orthorhombic MgGeN2 (space group No. 33)
functional: AFQMC on cohesion (against r2SCAN)
correction by AFQMC to the cohesive energy: 0.05 eV per atom

Ca3SiBr2 (space group Immm)
functional: AFQMC on cohesion (against r2SCAN)
correction by AFQMC to the cohesive energy: -0.11 eV per atom

BaBe3O4 (space group P-62c)
functional: AFQMC on cohesion (against r2SCAN)
correction by AFQMC to the cohesive energy: -0.11 eV per atom

Ca3PN (space group Pm-3m)
functional: AFQMC on cohesion (against r2SCAN)
correction by AFQMC to the cohesive energy: -0.23 eV per atom

MgB2O4 (space group No. 15)
functional: AFQMC on cohesion (against r2SCAN)
correction by AFQMC to the cohesive energy: -0.05 eV per atom

zincblende MgS
functional: AFQMC on cohesion (against r2SCAN)
correction by AFQMC to the cohesive energy: 0.00 eV per atom

Zr3GeO8 (space group No. 121)
functional: AFQMC on cohesion (against r2SCAN)
correction by AFQMC to the cohesive energy: 0.11 eV per atom

Li4AgF5 (space group No. 166)
functional: AFQMC on cohesion (against r2SCAN)
correction by AFQMC to the cohesive energy: 0.00 eV per atom

Mg2BN2Br (space group No. 166)
functional: AFQMC on cohesion (against r2SCAN)
correction by AFQMC to the cohesive energy: -0.05 eV per atom

Ca3AsBr3 (space group No. 221)
functional: AFQMC on cohesion (against r2SCAN)
correction by AFQMC to the cohesive energy: -0.08 eV per atom

Sr4Sb2O (space group I4/mmm)
functional: AFQMC on cohesion (against r2SCAN+rVV10)
correction by AFQMC to the cohesive energy: -0.22 eV per atom

BaICl (space group No. 62)
functional: AFQMC on cohesion (against r2SCAN+rVV10)
correction by AFQMC to the cohesive energy: -0.14 eV per atom

Li2BaSe2 (space group No. 139)
functional: AFQMC on cohesion (against r2SCAN)
correction by AFQMC to the cohesive energy: 0.05 eV per atom

BaCa2P2 (space group No. 164)
functional: AFQMC on cohesion (against r2SCAN)
correction by AFQMC to the cohesive energy: -0.17 eV per atom

cubic perovskite AgMgF3
functional: AFQMC on cohesion (against r2SCAN)
correction by AFQMC to the cohesive energy: -0.04 eV per atom

CaZnF4 (space group No. 88)
functional: AFQMC on cohesion (against r2SCAN)
correction by AFQMC to the cohesive energy: -0.08 eV per atom